Simulation summary

| crystal | symmetry | case | functional | remark | smallest-magnitude principal value of the ⁹¹Zr hyperfine tensor [MHz] | intermediate-magnitude principal value of the ⁹¹Zr hyperfine tensor [MHz] | ⁹¹Zr principal hyperfine coupling constant of largest magnitude [MHz] |
|---|---|---|---|---|---|---|---|
| monoclinic ZrO2 | #14 | titanium substituting for zirconium (Ti_Zr), charge +2, spin 1, about C1 symmetry, nucleus: Zr with 7 O at 2.02 to 2.33 Å, 2.33 Å from the atom with the most spin | hybrid DFT (HSE06) | hardly checked against measurements for such a metal; a lower, rearranged state exists; the isotropic part is numerically unsure by about 3 MHz; the isotropic part lacks core polarization | 8.21 | 8.74 | 8.89 |
| HfZrO4 | Pc | vacancy of Hf next to a vacancy of O, polar orthorhombic phase, Hf and Zr in alternate (001) planes, charge -1, spin 1/2, on the O site with 2 Hf and 1 Zr at a mean 2.11 Å, about C1 symmetry, nucleus: Zr with 7 O at 2.10 to 2.25 Å, 2.1 Å from the atom with the most spin | hybrid DFT (HSE06) | this charge is never the stable one; the isotropic part is numerically unsure by about 3 MHz; the isotropic part lacks core polarization | 8.79 | 10.7 | 11.9 |